Calculated properties

At the r²SCAN level, InAlP2 (P-4m2) with O on 1.56% of the P sites (3.4×10²⁰ cm⁻³) (ordered alloy, periodic array of neutral dopants, at the undoped r2SCAN lattice, no spin-orbit coupling) (remark: not checked against measurements) shows a theoretical mean energy of the second-lowest majority-spin impurity band in the gap (above the valence band edge) of 1.90 eV, a theoretical bottom of the second-lowest majority-spin impurity band in the gap (above the valence band edge) of 1.81 eV, a theoretical top of the second-lowest majority-spin impurity band in the gap (above the valence band edge) of 2.08 eV, a filling of the second-lowest majority-spin impurity band in the gap of 0.0 %, a share on O of the second-lowest majority-spin impurity band in the gap of 4 % and a share on O's neighbors of the second-lowest majority-spin impurity band in the gap of 48 %.